First-principles data

Calculations on an O vacancy with added F near the interface of SiO2 on the polar faces of GaN (0.7 Å into the amorphous SiO2 from interface 1, the Ga face, (0001), of GaN against SiO2) with hybrid DFT (HSE06) (remark: one site in one model; not checked against measurements) yield a binding energy (positive if bound) relative to interstitial F 4.2 Å into the amorphous SiO2 (Fermi level at the VBM of GaN) of 2.28 eV, a binding energy (positive if bound) relative to interstitial F 4.2 Å into the amorphous SiO2 (Fermi level at mid-gap of GaN) of 3.66 eV and a binding energy (positive if bound) relative to interstitial F 4.2 Å into the amorphous SiO2 (Fermi level at the CBM of GaN) of 1.06 eV.